Simulation summary

Formula & Symmetry & Case & Method & Remark & γ_surf [J m-2] \\
\hline
CoNiGeSi & No. 11 & (010) facet, film thickness 6.5 Å & DFT-PBE & doubtful: it includes the strain energy of another functional's geometry & 1.97 \\
yttrium orthotantalate (YTaO4) & No. 13 & (010) facet, film thickness 10.7 Å & DFT (LDA) & - & 0.95 \\